First-principles data

[OFR2] ZrI2 [R-3] (remark: doubtful: it includes the strain energy of another functional's geometry): E − E(R3m) = 76.99 meV atom⁻¹
[SevenNet-0 (machine-learned potential)] Ca2MgNi4Al3 [P-4m2]: volume per atom = 17 Å^3/atom
[SOGGA] ferroelectric LiTaO3 [R3c], sheared by +1.12% between the [0001] and [11-20] axes: electron effective mass = 0.93 m₀
[r²SCAN] HfNb3Si2C6 [P3m1]: average DOS within approximately ±0.4 eV of the Fermi level = 0.366 states/eV per atom
[HSE03] Sc5AsSe4 [Immm]: average DOS within approximately ±0.2 eV of the Fermi level = 0.459 states/eV per atom
[r²SCAN] SnMoS4, 2D sheet (remark: doubtful: the gap is so narrow that the bands may be crossed or inverted): calculated energy gap = 0.1 eV
[LDA] Ti3Cu2In3 [P-62m], (0001) plane strained biaxially by +1.6%: calculated energy gap = 0.0 eV
[PBEsol] Ca4Sn2S3O5 [Pm], +0.5% biaxial strain in the (001) plane (remark: doubtful): m_h* (harmonic average over directions) = 0.780 m₀
[rev-vdW-DF2] As3S3O2 [I4/mmm]: formation energy from the elements = -0.5 eV atom⁻¹
[PBEsol] Zr2CoIn8 [P4/mmm]: bulk modulus K = 89 GPa
[M06-2X] rock-salt SnTe [Fm-3m]: calculated energy gap = 2.3 eV [experiment: band gap 0.18 eV]
[vdW-DF2] Mn2CoZnC [P4/mmm]: formation energy from the elements = 0.0 eV atom⁻¹
[r2SCANh] SnBiSe3 [R-3], (0001) plane strained biaxially by +1.6%: calculated minimum direct energy gap = 0.681 eV
[HLE17] MgGa2GeO6 [R3], on the lattice of MgGa2SnO6: calculated energy gap = 2.9 eV
[r²SCAN] Zr2Ti2Ge3 [C2/m]: average Ge-site bond length (6 nearest neighbors) = 2.624 angstrom
[PET-OMAD-S+D3(BJ) (machine-learned potential)] Rb4CdAs2 [R-3m]: G_Hill = 7.78 GPa, modulus of elasticity (Hill average) = 20.20 GPa, elastic stiffness coefficient c11 = 27.69 GPa, elastic stiffness coefficient c12 = 10.66 GPa, elastic stiffness coefficient c13 = 8.60 GPa, elastic stiffness coefficient c33 = 40.22 GPa
[SCAN] SrPdO3 [P63/mmc]: formation energy from the elements = -1.7 eV atom⁻¹
[rVV10] CaO: electron effective mass = 0.57 m₀ [experiment: CaO (phase not stated): electron mass 0.5 m_e (700 K, Hall mobility)]
[MACE-MPA-0 (machine-learned potential)] Sr3Ta2HfO9 [P-3m1]: volume per atom = 14 Å^3/atom
[HSE06] Sr2AgHgBi2 [P3m1], (0001) plane strained biaxially by -0.75%: average DOS within approximately ±0.4 eV of the Fermi level = 0.173 states/eV per atom
[r²SCAN] HfZrAg [P4/nmm]: calculated energy gap = 0.0 eV
[PBEsol] Ba2ScAgO4 [P4/mmm]: bulk modulus K = 92 GPa
[LDA] NbCo2Ge [Fm-3m]: average DOS within approximately ±0.2 eV of the Fermi level = 1.193 states/eV per atom, average band velocity magnitude at E_F = 1.750 10⁵ m/s, spin polarization near the Fermi level = -55.01 %, maximum atom-resolved spin moment = 0.646 μ_B
[PBEsol] Sc2Co2Ge3 [Cmcm]: average DOS within approximately ±0.4 eV of the Fermi level = 0.708 states/eV per atom
[LDA] TaRh [P21/m] (remark: doubtful: it includes the strain energy of another functional's geometry): E − E(Pmma) = 12.63 meV atom⁻¹
[PBEsol] TiCo6Al6 [Immm], (001) plane strained biaxially by -2%: calculated energy gap = 0.0 eV
[rev-vdW-DF2] CO2 [Cmce]: strong-absorption edge at α = 10 × 10⁴ cm⁻¹ = 7.658 eV, R at 589 nm = 5.122 %, RI at 589 nm = 1.585, extinction coefficient at 589 nm = 0.000, RI at 193 nm = 1.928, extinction coefficient at 193 nm = 0.000 [experiment: CO2 (solid, Pa-3): refractive index 1.41 (at 589 nm)]
[r2SCAN+D4] C22H14N2O2S [C2/c], (100) plane strained biaxially by +0.8% (remark: doubtful): m_h* (harmonic average over directions) = 7.097 m₀
[r²SCAN] Ti2AlN MAX phase, (11-20) plane strained biaxially by +0.75%: calculated energy gap = 0.0 eV [experiment: unstrained Ti2AlN (MAX phase, P63/mmc): band gap 0 eV (a metal, no gap)]
[HSE06] Eu2GeN2O2 [P-3m1]: total magnetic moment per atom = 1.7 μB per atom
[PBEsol] monoclinic Ga2S3, sheared by +1.12% between the [001] and [010] axes: strain energy = 0.214 meV atom⁻¹, shear component of the stress tensor = 0.283 GPa
[HSE06] CuWS4 [P2/c], at 6 GPa: average DOS within approximately ±0.4 eV of the Fermi level = 0.369 states/eV per atom